DFT results

Task: estimate the r²SCAN + Boltzmann transport with a constant mean free path result for tetragonal Ir<sub>2</sub>CaGe<sub>2</sub> (space group No. 139) (relaxed using the r2SCAN functional) (remark: not checked against measurements).
Answer: transverse orbital magnetoresistance Δρ/ρ (averaged over three axes, with field times mean free path at 100 T nm) 0.45 %, transverse orbital magnetoresistance Δρ/ρ (averaged over three axes, with field times mean free path at 1000 T nm) 16 %, longitudinal orbital magnetoresistance Δρ/ρ (averaged over three axes, with field times mean free path at 100 T nm) 0.17 % and longitudinal orbital magnetoresistance Δρ/ρ (averaged over three axes, with field times mean free path at 1000 T nm) 7.5 %

Q: What does r²SCAN+rVV10 give for the ligand transfer O* + COF2 → O-COF* + F*, which hands F to a top Hf atom (originally bonded to 6 O) on clean m-HfO<sub>2</sub>(-111) (in-plane supercell area: 1.31 nm2)?
A: The zero-point correction to the adsorption energy before reaction is 0.04 eV and the zero-point correction to the reaction energy (from the separated reactants to the product) is 0.07 eV.

Task: estimate the LAK on r²SCAN geometries result for a Zn atom (bonded to 4 O; 3.78 Å from the defect) at an O vacancy (charge +2; the missing O was bonded to 2 In and 1 Zn; nearest metals Zn at 2.2 Å, In at 2.3 Å, In at 2.7 Å, Zn at 3.2 Å and In at 3.3 Å) in amorphous In-Ga-Zn oxide (In:Ga:Zn = 5:1:3) (remark: such values missed their lab check; a learned potential made the glass).
Answer: quadrupole coupling C_Q of ⁶⁷Zn 21.2 MHz

Task: estimate the HSE06 ΔSCF on r²SCAN+rVV10 geometries result for a Si atom (in SiH2; bonded to 2 H, and to O and Al of the surface) of reacted SiH2 (turned into H3OSi (with OH from the slab, on Al)) on OH-terminated amorphous Al<sub>2</sub>O<sub>3</sub> (7.2 OH nm⁻²) (coverage = 0.90/nm2) (remark: not checked against measurements; one small patch, and a learned potential made the glass; the surface is metastable, as it has a lower form; other products may be lower).
Answer: core-level Si 2p3/2 binding-energy shift (relative to Si bonded to 2 H in gaseous SiH2) -2.80 eV

Q: What does rev-vdW-DF2//r²SCAN+rVV10 give for the reaction Zn* + 2 Hacac(g) → Zn vacancy holding 2 H + Zn(acac)2(g) at a top Zn atom (originally bonded to 3 O) on clean (10-10)-oriented slab of wurtzite ZnO (in-plane supercell area: 1.34 nm2) (remark: r2SCAN+rVV10 missed its lab check on which materials etch)?
A: The overall reaction energy per atom removed is -0.81 eV.

Q: What does r²SCAN+rVV10 give for a surface Ru atom (bonded to H and 9 Ru, and to S of the adsorbate; 0.1 Å above the adsorbate-free surface's top heavy atom) beside reacted HexSH (split into C6H13S (on Ru) and H (on Ru)) on uncovered (0001) face of ruthenium (coverage = 0.99/nm2) (remark: other products may be lower)?
A: The bond length Ru-H is 1.83 Å, the shortest bond length Ru-Ru is 2.62 Å, the longest bond length Ru-Ru is 2.78 Å and the bond length Ru-S (to the adsorbate) is 2.30 Å.

Task: estimate the B2GP-PLYP-D3(BJ)//ωB97X-D3(BJ) result for dissociative electron attachment to gas-phase FeCl<sub>2</sub>(CO) yielding FeCl(CO)⁻ + Cl (remark: not checked against measurements).
Answer: thermochemical threshold energy at 0 K 2.31 eV

Q: What does PBEsol + Landauer transport give for the fcc-Rh(111)/bcc-Ta(110) (2 ML)/fcc-Rh(111) junction (stack listed bottom to top, 11:9:11 surface unit cells, maximum strain 0.4%, twist between close-packed rows of successive crystals 5° then 5°, leads aligned) (remark: the same calculation in r2SCAN missed its lab check on sharp joins of pure metals; an idealized interface)?
A: The specific resistance is 1.38 fΩ m², the mean electron reflection probability is 75.1 % and the Landauer conductance per area is 0.5460 ×10¹⁵ S/m².

Q: What does r²SCAN give for an O atom (bonded to 2 In and 1 Ga; 3.42 Å from the defect) at an O vacancy (charge 0; the missing O was bonded to 1 In, 2 Ga and 1 Zn; nearest metals Ga at 1.6 Å, In at 2.1 Å, Ga at 2.2 Å, Zn at 2.5 Å and Ga at 2.9 Å) in low-density non-crystalline InGaZnO<sub>4</sub> (mass density 4.75 g/cm³) (remark: not checked against measurements; a learned potential made the glass; with the core hole its sign may differ)?
A: The initial-state O 1s binding-energy shift (relative to its element's mean in the defect-free film) is 0.12 eV and the initial-state O 1s binding-energy shift (relative to the same atom without the defect) is -0.04 eV.

Task: estimate the r²SCAN ΔSCF on HSE06 geometries result for a Si atom (bonded to 4 O at 1.61 to 1.62 Å; 5.6 Å into the amorphous SiO2 from the interface at the C face (000-1) of 4H-SiC) in a stack of 4H-SiC with SiO<sub>2</sub> films on its polar faces (model 3) (remark: atoms' shifts narrowly missed their lab check; one small model of the interface; the frozen core made Si's shifts 12% too large in test molecules; includes this model's interface dipole).
Answer: core-level Si 2p binding-energy shift (relative to the mean line inside the 4H-SiC) 3.06 eV

Task: estimate the rev-vdW-DF2//r²SCAN+rVV10 result for the reaction Hf(NMe2)4 → Hf(NMe2)3* + NMe2* (Hf(NMe2)4 = tetrakis(dimethylamido)hafnium) at a full inhibitor layer of butanethiol (bound by BuSH + OH* → C4H9S* + H2O; 4.1 per nm²), less one molecule per cell, on amorphous MoO<sub>3</sub> with 4.1 OH/nm² (model of the native oxide on Mo) (1.46 nm² periodic slab model) (remark: not checked against measurements; in the adsorbed product the ligand only bridges to the surface; one patch of a glass that a learned potential made).
Answer: reaction energy (from the separated reactants to the adsorbed products) -0.74 eV

Q: What does r²SCAN+rVV10 give for antimony substituting for molybdenum (Sb<sub>Mo</sub>) in 3R-MoS<sub>2</sub>?
A: The distance from the Sb atom to its nearest neighbour, S (charge 0) is 2.52 Å, the displacement of the Sb atom from the lattice site (charge 0) is 0.05 Å, the distance from the Sb atom to its nearest neighbour, S (charge -1) is 2.52 Å and the displacement of the Sb atom from the lattice site (charge -1) is 0.02 Å.